Formula & Space group & System & lab value & Theory & Remark & Result \\
\hline
Ag$_{2}$In$_{2}$SiSe$_{6}$ & Cc, #9 & free holes & - & r²SCAN + SOC & The undoped crystal's own electrons and holes change the coefficient by 10 μV/K or more up to 10¹⁸ per cm³ at 900 K, and the second set's often at heavier doping and lower temperature too. Those values hang on the gap, and on giving electrons and holes the same relaxation time. r2SCAN usually makes a gap too narrow. HSE06 gives these bands a gap of 1.41 eV & highest power factor over relaxation time (300 K) 7.0 ×10¹⁰ W/(m K² s); highest power factor over relaxation time (600 K) 17 ×10¹⁰ W/(m K² s); highest power factor over relaxation time (900 K) 25 ×10¹⁰ W/(m K² s) \\
Ba$_{2}$Nb$_{2}$O$_{7}$ & Cmc2$_{1}$, #36 & vanadium atom occupying a Nb lattice site, 4a site (0, 0.34, 0.45), most favorable growth conditions for the defect & - & r²SCAN with HSE06 band edges & - & formation energy with Fermi level at valence band top (charge +1) -0.09 eV; formation energy with Fermi level at valence band top (charge 0) 0.99 eV; formation energy with Fermi level at valence band top (charge -1) 4.24 eV; formation energy with Fermi level at valence band top (charge -2) 9.23 eV \\
MnCoP$_{6}$ & C2/m, #12 & - & - & r²SCAN + SOC & - & magnetic anisotropy constant 0.13 MJ/m³; magnetic anisotropy energy 0.097 meV per magnetic atom \\
ScCr$_{4}$Al$_{8}$ & I4/mmm, #139 & - & - & r²SCAN + SOC & - & orbital moments (spins along c, Cr) -0.004 μB; orbital moments (spins along a, Cr) -0.007 μB \\
Zr$_{2}$MnZn & P4/mmm, #123 & - & - & r2SCAN meta-GGA & - & Neel temperature 877 K; mean field temperature 1390 K; Curie Weiss temperature 1320 K; magnon bandwidth 599 meV \\
Y2Co3Ga & P63/mmc & - & - & r²SCAN + SOC & - & orbital moments (spins along a, Y) -0.013 μB \\
CaMgNi$_{10}$ & Pmmm, #47 & - & - & r²SCAN + SOC & - & magnetic anisotropy constant 0.78 MJ/m³; magnetic anisotropy energy 0.075 meV per magnetic atom; magnetic anisotropy field 5.0 T; magnetic hardness parameter 2.54; bound on the energy product 30 kJ/m³ \\
Ba$_{5}$Nb$_{2}$O$_{10}$ & Cmc2$_{1}$, #36 & free holes & - & HSE06 + SOC & The holes are so heavy that they may hop rather than move in bands, which the calculation assumes & Seebeck coefficient at 300 K (doping 1e+18 per cm³) 781 μV/K; Seebeck coefficient at 300 K (doping 1e+19 per cm³) 582 μV/K; Seebeck coefficient at 300 K (doping 1e+20 per cm³) 384 μV/K; Seebeck coefficient at 300 K (doping 1e+21 per cm³) 186 μV/K \\
Cu$_{2}$NiBr$_{8}$ & P$\bar{1}$, #2 & - & - & r²SCAN+U+rVV10 shifted to the HSE06 gap & - & calculated onset above band gap 0.08 eV; onset of direct absorption at 10 per μm 1.85 eV; direct absorption at 589 nm 23 per μm; efficiency of an ideal solar cell 0.5 μm thick by direct absorption 26.6 % \\
Ag6W3O8(TeO3)4 & C2/c & Mn on Te's site, site 8f at 0.08 0.36 0.04 & - & r²SCAN with HSE06 band edges & - & transition level above valence band (+3/+2) 0.33 eV \\
rhombohedral BiAlO$_{3}$ & R3c, #161 & Si atom occupying an Al lattice site, at the chemical potential limit most favorable to the defect & - & r²SCAN with HSE06 band edges & further charges may be stable & formation energy with Fermi level at valence band top (charge +1) -0.74 eV \\
NiAuGa$_{4}$ & P4/mmm, #123 & - & - & r2SCAN meta-GGA & - & quadrupole coupling size (Au) 178 MHz; highest NQR line (Au) 88.9 MHz \\
NaPuWMoO8 & I-4 & - & - & HSE06 hybrid DFT & - & calculated band gap 2.62 eV \\
MgIrPdZn & Pmmm & 193Ir Mössbauer spectrum & - & r2SCAN meta-GGA & - & quadrupole splitting (Ir) -1.16 mm/s; field gradient Vzz (Ir) -7.12 ×10²¹ V/m²; field gradient's asymmetry (Ir) 0.58 \\
C16H19ClO2S & P-1 & - & - & r²SCAN+rVV10 shifted to the HSE06 gap & - & onset of direct absorption at 10 per μm 4.96 eV \\
MoPd2Au & R3m & - & - & r2SCAN meta-GGA & - & quadrupole coupling size (Au) 145 MHz; highest NQR line (Au) 72.3 MHz \\
MgNb$_{2}$Ir$_{2}$ & P4/mbm, #127 & 193Ir Mössbauer effect & - & r2SCAN meta-GGA & - & quadrupole splitting (Ir) -0.52 mm/s; field gradient Vzz (Ir) -3.25 ×10²¹ V/m²; field gradient's asymmetry (Ir) 0.48 \\
VAlB$_{4}$ & Immm, #71 & - & - & r²SCAN + SOC & - & magnetic anisotropy constant 0.0049 MJ/m³; magnetic anisotropy energy 0.0015 meV per magnetic atom \\
YAsTe & Pnma, #62 & - & - & r²SCAN + SOC & The undoped crystal's own electrons and holes change the coefficient by 10 μV/K or more up to 10²¹ per cm³ at 300 K, up to 10²¹ at 600 K and up to 10²¹ at 900 K, and the second set's often at heavier doping and lower temperature too. Those values, of which some even have their sign reversed, hang on the overlap, and on giving electrons and holes the same relaxation time. r2SCAN can close a real gap. HSE06 gives these bands no gap & undoped Seebeck coefficient (a, 300 K) 54 μV/K; undoped Seebeck coefficient (a, 600 K) 76 μV/K; undoped Seebeck coefficient (a, 900 K) 90 μV/K \\
CrRu$_{6}$Ga$_{5}$ & Cmmm, #65 & - & - & r2SCAN meta-GGA & - & Curie temperature 95 K; mean field temperature 116 K; Curie Weiss temperature 116 K; magnon bandwidth 40 meV \\
Ba$_{6}$Au$_{2}$Ga & Fmmm, #69 & - & - & r²SCAN+rVV10 & - & electrons per atom (filled shells, Ba 5p) 6.0; band centre from the Fermi level (filled shells, Ba 5p) -14.35 eV; electrons per atom (filled shells, Au 5d) 9.8; band centre from the Fermi level (filled shells, Au 5d) -4.54 eV; electrons per atom (filled shells, Ga 4s) 1.7; band centre from the Fermi level (filled shells, Ga 4s) -5.55 eV \\
hafnium silicon telluride & P4/nmm, #129 & conduction electrons & - & r²SCAN + SOC & The undoped crystal's own electrons and holes change the coefficient by 10 μV/K or more up to 10²¹ per cm³ at 300 K, up to 10²¹ at 600 K and up to 10²¹ at 900 K, and the second set's often at heavier doping and lower temperature too. Those values hang on the overlap, and on giving electrons and holes the same relaxation time. r2SCAN can close a real gap. HSE06 gives these bands no gap & Seebeck coefficient at 600 K (doping 1e+18 per cm³) -4 μV/K; Seebeck coefficient at 600 K (doping 1e+19 per cm³) -4 μV/K \\
LaFe$_{3}$Al$_{2}$ & P6/mmm, #191 & - & - & r²SCAN + SOC & - & orbital moments (spins along c, Fe) 0.050 μB; orbital moments (spins along a, Fe) 0.059 μB \\
zinc ferrite & P3m1, #156 & - & ZnFe2O4 (spinel, Fd-3m): Curie-Weiss temperature = 120 K & r2SCAN meta-GGA & - & Curie Weiss temperature -382 K \\